Calculated properties

With G0W0@ωB97X-D3(BJ)//ωB97X-D3(BJ), we obtain for gaseous CuHCl (name: chlorohydridocopper) (remark: not checked against measurements) a BE of occupied level 7 (levels counted from the highest, degeneracies grouped) of 14.7 eV, a BE of occupied level 8 (levels counted from the highest, degeneracies grouped) of 15.2 eV, a BE of occupied level 9 (levels counted from the highest, degeneracies grouped) of 16.3 eV and a BE of occupied level 10 (levels counted from the highest, degeneracies grouped) of 23.9 eV.
Calculations on a silicon vacancy close to the interface between an Al2O3 overlayer and 4H-SiC(0001) (Al2O3/4H-SiC(0001) (Si-face), interface 1, depth 0.8 Å in the 4H-SiC, coordinated by 3 C + 1 O) with hybrid DFT (HSE06) (remark: one site in one model; a metastable level; the defect moves or rebonds away from this site; a broken-symmetry spin state; this method missed its lab check) yield a Fermi level above the 4H-SiC VBM at which charge states +1 and 0 have equal formation energy of 2.32 eV, an ε(+1/0) relative to the conduction band minimum of 4H-SiC, measured downward of 0.81 eV, a thermodynamic charge-state transition energy (+1/0) measured from the valence band top of amorphous Al2O3 of 3.92 eV and a conduction band minimum of amorphous Al2O3 minus the (+1/0) charge transition level of 1.52 eV.
Calculations on the elementary step Rh(CH2CHCH2)(CO)* + * → Rh(CH2CHCH2)* + CO* on Rh(100) with optB88-vdW//rev-vdW-DF2 (remark: this method puts whole depositions too far uphill) yield a ΔE_rxn (species adsorbed separately) of -0.07 eV.
With r2SCAN+rVV10, we obtain for a 6-cation-layer (100) free-standing slab of ZnO in the body-centred tetragonal (P42/mnm) phase (hkl for a 5.5 × 5.5 × 3.3 Å cell, 2×1 in-plane cell, +2 H2O per face per 36 Å²) (remark: not checked against measurements) an average M–OH bond length for surface OH coordinated to 3 cations of 2.06 Å, an average Bader charge per surface OH group with 3 cation neighbors of -0.65 e, an average bond length d_avg between surface H2O and its 1 coordinating cation of 2.08 Å and a net Bader charge averaged over surface H2O units each bonded to 1 metal ion of 0.01 e.
Calculations on the ligand-exchange pathway from RhH2F4 + SiH4 to RhH3F3 + SiH3F in the gas phase with ωB97X-D3(BJ) (remark: a species has a lower, rearranged form; a species is a high-lying quartet, not what would really form) yield a change in entropy from reactants to products at 298 K and 1 bar of 19.4 J/(mol K) and a ΔZPE_rxn of 9.7 kJ mol⁻¹.
Calculations on the reaction CHC* → C2* + H* on Al/Ru-terminated RuAl(110) with optB88-vdW//rev-vdW-DF2 (remark: not checked against measurements) yield a ΔE_rxn (species adsorbed separately) of 0.31 eV.
Calculations on the ligand transfer O* + MoF6 → O-MoF5* + F*, which hands F to a top Al atom (originally bonded to 3 O) on clean surface of amorphous Al2O3 (1.11 nm² supercell) with r2SCAN+rVV10 (remark: not checked against measurements; a higher saddle may lie on the way; a ligand has nearly transferred in the adsorbed state; one patch of a glass that a learned potential made) yield a barrier height measured from the adsorbed state of 0.16 eV.
With optB88-vdW//rev-vdW-DF2, we obtain for Si2Cl6 adsorbed on Si-terminated tetragonal MoSi2(112) precovered with 8.1 CO per nm² (supercell area of 1.24 nm²) (remark: the same calculation in rev-vdW-DF2 missed its lab check on clean surfaces; the surface itself rearranges; the layer rearranges into a lower form than its reference; an adsorbed state may be short-lived; the layer has a lower arrangement that the search missed; may include a further rebuilding of the surface) an adsorption energy (negative values indicate binding) of -0.74 eV and a change in E_ads with respect to the pristine surface (positive = less strongly bound) of 0.00 eV.
Calculations on the band of the symmetric C-H stretch of CH3 bonded to N (one mode per cell) at the reacting site after the step NMe2* → NMe* + CH3* (earlier: NMe2 is adsorbed alone) on clean Mo(110) surface (1.1 nm² surface cell) with DFT-PBEsol (remark: not checked against measurements; the product may have lower forms) yield an infrared band strength per cell for out-of-plane polarisation of 20 km/mol.
With HSE06 on r2SCAN geometries, we obtain for a Zn atom (bonded to 4 O; 2.00 Å from the defect) at an O vacancy (charge +2; the missing O was bonded to 1 In and 3 Zn; nearest metals Zn at 2.0 Å, Zn at 2.0 Å, In at 2.4 Å, Zn at 2.5 Å and Zn at 2.9 Å) in amorphous oxide with a metal composition of In:Ga:Zn = 1:3:6 (remark: such values missed their lab check; a learned potential made the glass) a C_Q (e²qQ/h) of ⁶⁷Zn of -21.0 MHz.
With PBEsol ΔSCF on r2SCAN+rVV10 geometries, we obtain for a C atom (in CH3; bonded to 3 H, and to C of the surface) of reacted InMe3 (split into CH3In (on C and Si), CH3 (on Si) and CH3 (on C)) on clean 4H-SiC (11-20) (adsorption density 0.93 nm⁻²) (remark: its lab check passed, but had no case like this; other products may be lower) a BE(C 1s) relative to E_vac of the surface prior to adsorption (single-line experimental calibration) of 289.93 eV and a C 1s binding energy shift relative to the substrate peak of 1.83 eV.
With DFT (r2SCAN), we obtain for cubic aluminium arsenide (AlAs) (No. 216) (under [111] uniaxial compressive stress) a stored elastic energy at 0.8% strain in compression of 0.6 meV per atom, a stored elastic energy at 2% strain in compression of 4.0 meV per atom, a stored elastic energy at 4% strain in compression of 16.2 meV per atom, a stored elastic energy at 6% strain in compression of 36.8 meV per atom, a stored elastic energy at 8% strain in compression of 65.9 meV per atom and a stored elastic energy at 10% strain in compression of 103.6 meV per atom.
With r2SCAN+rVV10 on rev-vdW-DF2 geometries, we obtain for an ordered monolayer of the amine C8H19N (R-NH2 → RNH2*, R = octyl) on bare rutile SnO2(110) (1-molecule cell, 2.33 molecules/nm²) (remark: not checked against measurements; sensitive to the slab's thickness) a ΔE_rxn per molecule (vs uncoated surface + gas, negative if favourable) of -2.76 eV.
Calculations on the reaction AlH(N(CH3)2)2* → Al(N(CH3)2)2* + H* on Al/Cu-terminated θ-CuAl2(101) with harmonic transition-state theory on RPBE//rev-vdW-DF2 yield a log10 of the forward rate coefficient in s⁻¹ at 200 °C of 11.5, a log10 of the forward rate coefficient in s⁻¹ at 300 °C of 12.1, a log10 of the forward rate coefficient in s⁻¹ at 400 °C of 12.5, a 300 °C reverse rate constant per site at unit coverages, log10(k/s⁻¹) of 12.1 and a log10 of the reaction probability per gas-surface collision at 300 °C of -0.6.
With RPBE, we obtain for a pair made of a substitutional aluminum atom and a substitutional arsenic atom in diamond-cubic germanium (No. 227) (at the measured lattice, charge 0, C3v symmetry, local vibrational mode: the 2nd highest of 2, mainly a stretch of As-Al) a harmonic mode frequency ω (64-site supercell, Brillouin zone sampled at one point) of 353 1/cm.
Calculations on a Zn atom (bonded to 4 O and 1 H; to 5 O without the defect; 1.68 Å from the defect) at an O vacancy with one H 2.5 Å away (charge -1; as H on metal; the missing O was bonded to 2 In and 2 Zn; the metals nearest to the vacant site are In at 1.6 Å, In at 1.9 Å, In at 2.5 Å, Zn at 2.5 Å and Zn at 2.8 Å) in amorphous oxide with a metal composition of In:Ga:Zn = 5:1:6 with HSE06 on r2SCAN geometries (remark: such values missed their lab check; a learned potential made the glass; it may ionize in a larger cell; metals trap two of the electrons, and in HSE06 such forms are almost never as stable as charge +1; includes a lasting rearrangement of the glass) yield a C_Q (e²qQ/h) of ⁶⁷Zn of 12.4 MHz.
With rev-vdW-DF2//r2SCAN+rVV10, we obtain for the reaction Hf(NMe2)2* + F* + Ga(NMe2)3(g) → Hf(NMe2)3* + GaF(NMe2)2(g) at a top Hf atom (originally bonded to 6 F; already out on the surface, 6.3 Å from its lattice site) on fluorinated monoclinic HfO2(-111) surface at a F coverage of 18.3 nm⁻² (on a reconstructed surface, cell area 1.31 nm²) (remark: not checked against measurements; includes a rearrangement of the surface; the last uptake includes an O atom's return to its site; the surface has many rebuilt forms, and lower ones may exist; the surface is metastable, as it has a lower form) a ΔE_uptake of the ligand of 0.47 eV.
Calculations on an O vacancy near the interface of orthorhombic HfO2(100) on amorphous Al2O3 (depth 2.8 Å in o-HfO2 (from interface 2), 4-fold Hf-coordinated site) with hybrid DFT (HSE06) (remark: one site in one model) yield a net spin magnetic moment in charge state 0 of 0.00 μB and a smallest Hf-Hf interatomic distance across the vacant site (charge state 0) of 3.23 Å.
Calculations on the reaction N2H4 → NH2* + NH2* (dissociative adsorption) on bare Nb(110) (1.23 nm² cell) with transition-state theory on rev-vdW-DF2//r2SCAN+rVV10 (remark: r2SCAN+rVV10 missed its lab check on barriers) yield a log10 of the rate constant in s⁻¹ from the adsorbed state at 100 °C of 10.0, a log10 of the rate constant in s⁻¹ from the adsorbed state at 200 °C of 10.6, a log10 of the rate constant in s⁻¹ from the adsorbed state at 300 °C of 11.0 and a log10 of the rate constant in s⁻¹ from the adsorbed state at 400 °C of 11.3.
Calculations on an isolated HfO2(011) slab of 5 cation layers cleaved from the bulk polar orthorhombic Pmn21 phase (indexed on a 3.4 × 5.1 × 3.8 Å cell, at -3% biaxial strain, bare, faces named by its polarization as cut) with r2SCAN+rVV10 (remark: not checked against measurements) yield an in-plane normal stress of the equally strained bulk along the 6.61 Å lattice vector (positive in tension) of -12.44 GPa, a bulk stress σyy at the same strain (y in-plane and perpendicular to the 6.61 Å cell edge, tension positive) of -16.50 GPa and a magnitude of the in-plane shear stress along the 6.61 Å cell edge in the bulk crystal at the same strain of 0.01 GPa.
Calculations on an O atom (bonded to 2 Ga and 2 Zn; 3.10 Å from the defect) at an O vacancy holding two H (charge +2; as one H on metal and a hydroxyl; the missing O was bonded to 2 Ga and 1 Zn; nearest metals Ga at 1.7 Å, Ga at 1.9 Å, Zn at 2.3 Å, Zn at 2.7 Å and Ga at 3.4 Å) in amorphous oxide of Ga and Zn in the atomic ratio 1:1 with DFT (r2SCAN) (remark: such values missed their lab check; a learned potential made the glass; the sign means little, as η is near 1) yield a C_Q(¹⁷O) of -2.83 MHz and an EFG asymmetry parameter η of 0.94.
Calculations on a Ga atom (with a share of the trapped electrons; neighbours O at 1.85, 1.93 and 1.94 Å; nearest metal Zn at 2.40 Å; 1.7 Å from the defect) at an O vacancy holding one H (charge -1; as H on metal; the missing O was bonded to 1 In, 1 Ga and 1 Zn; nearest metals Ga at 1.7 Å, Zn at 1.7 Å, In at 2.4 Å, Ga at 2.6 Å and In at 2.9 Å) in amorphous InGaZnO4 with HSE06 ΔSCF on r2SCAN geometries (remark: not checked against measurements; a learned potential made the glass; it may ionize in a larger cell; metals trap two of the electrons, and in HSE06 such forms are almost never as stable as charge +1; without the cell's charged background, about 0.2 eV higher per unit of positive charge) yield a Ga 2p core-level shift (CLS) from the mean Ga binding energy in the pristine film of -1.24 eV.
With G0W0@ωB97X-D3(BJ)//ωB97X-D3(BJ), we obtain for gaseous Rh(C5Me5)(cod) (name: (1,5-cyclooctadiene)(pentamethylcyclopentadienyl)rhodium) (remark: not checked against measurements) a BE of occupied level 31 (levels counted from the highest, degeneracies grouped) of 23.7 eV, a BE of occupied level 32 (levels counted from the highest, degeneracies grouped) of 24.1 eV, a BE of occupied level 33 (levels counted from the highest, degeneracies grouped) of 25.3 eV and a BE of occupied level 34 (levels counted from the highest, degeneracies grouped) of 26.7 eV.
With PBE0-D3(BJ)//ωB97X-D3(BJ), we obtain for the gas-phase dissociative ionization e⁻ + W(NtBu)(NMe2)2 → W(NtBu)(NMe2) + NMe2⁺ (rearranged) + 2 e⁻ (remark: not checked against measurements; a ground state's spin is unsure) a 0 K thermochemical threshold energy of 9.75 eV.
With DD-r2SCAN, we obtain for Au on Ga's site in zinc-blende GaP (F-43m) (in its lowest form at each charge) (remark: not checked against measurements) a relaxation volume of the defect with charge -2, electron chemical potential at the VBM of 3.4 Å3, an Ω_rel for q = -2 with EF at the conduction-band minimum of 9.1 Å3, a biaxial strain coefficient of the formation energy ((001) plane, tensile strain positive) in charge state -2, Fermi energy at the valence-band maximum of -22 meV/% and a strain coefficient of the formation energy for uniaxial stress along [110], tension positive, charge state q = -2, EF = VBM of -11 meV/%.
With LAK on r2SCAN geometries, we obtain for a Ga atom (bonded to 4 O; 3.82 Å from the defect) at an O vacancy holding one H (charge -1; as H on metal; the missing O was bonded to 1 Ga and 2 Zn; nearest metals Zn at 1.6 Å, Ga at 1.6 Å, Zn at 2.6 Å, Zn at 2.7 Å and Zn at 3.4 Å) in amorphous oxide with a metal composition of In:Ga:Zn = 2:1:1 (remark: such values missed their lab check; a learned potential made the glass; it may ionize in a larger cell; metals trap two of the electrons, and in HSE06 such forms are almost never as stable as charge +1) a C_Q(⁷¹Ga) of -12.7 MHz.
With DFT (r2SCAN), we obtain for a pair made of a substitutional boron impurity at the silicon site and a substitutional phosphorus impurity at the silicon site in tetragonal hafnium orthosilicate (HfSiO4) (No. 141) (in the q = 0 charge state) a Bader charge on a single O atom at 1.8 Å from the defect centre, the lower of 2 distinct values there of -1.48 e, a Bader charge of one O atom 1.8 Å from the defect center (higher value of the 2 types at that distance) of -1.42 e, an O Bader charge averaged over 2 atoms of the type with the lower signed value among 2 types 2.0 Å from the defect center of -1.48 e, an average Bader charge of 2 O atoms 2.0 Å from the defect center (higher-valued of 2 types at that distance) of -1.42 e, an avg. Bader charge (2 Hf sites, 2.7 Å from defect center) of 2.73 e and a Bader charge on a single O atom at 3.3 Å from the defect centre, the lower of 2 distinct values there of -1.49 e.
With ωB97M-V//ωB97X-D3(BJ), we obtain for the reactant complex of the gas-phase protolysis W(OH)2Cl4 + H2O → W(OH)3Cl3 + HCl (singlet) (remark: not checked against measurements) a H − H(separated reactants) at 298 K of -49.6 kJ mol⁻¹.
Calculations on a pair made of a substitutional calcium impurity at the aluminum site and a substitutional zinc impurity at the aluminum site in wurtzite aluminium nitride (charge 0, spin 1, about C1 symmetry, nucleus: N with 3 Al at 1.90 to 1.94 Å and 1 Ca at 2.23 Å, with the most spin) with DD-PBE0 on HSE06 geometries yield a ¹⁴N isotropic hyperfine coupling constant of 11.1 MHz, a ¹⁴N anisotropic hyperfine constant b (A∥ = a + 2b) of 17.8 MHz, a ¹⁴N nuclear quadrupole coupling constant of 5.16 MHz and a Voronoi atomic spin population ρ of 0.748 electrons.
Calculations on Pd on Zr's site in monoclinic ZrO2 (P21/c) (charge +1, spin 1/2, about C1 symmetry, nucleus: O with 3 Zr at 2.05 to 2.21 Å, 2.76 Å from the atom with the most spin) with r2SCAN on HSE06 geometries (remark: a lower, rearranged state exists; the sign means little, as η is near 1) yield an oxygen-17 quadrupole coupling constant (QCC) of 1.15 MHz.
With HSE06-D3(BJ)//r2SCAN+rVV10, we obtain for the reaction CH3* + H* → CH4(g) (recombinative desorption) at two bonded surface atoms (Ga-CH3 and N-H) on otherwise clean GaN(10-10) at ε∥ = +1.5% (1.35 nm² supercell) (remark: not checked against measurements) a reaction energy including product desorption of 1.71 eV, an energy of reaction to the adsorbed products (desorption not included) of 1.42 eV and a desorption energy E_des (gaseous product) of 0.29 eV.
With DFT (r2SCAN), we obtain for H interstitial in an amorphous In-Mg mixed oxide (In:Mg = 5:1 by moles of metal) (145-atom cell, configuration 1, Fermi energy at the conduction band edge, ½H2 reference) (remark: a learned potential made the glass; not checked against measurements) a lowest defect formation energy over all sites, charge state +1 of -1.54 eV and a formation energy at the most stable site in charge state -1 (hydride only at charge -1) of 1.11 eV.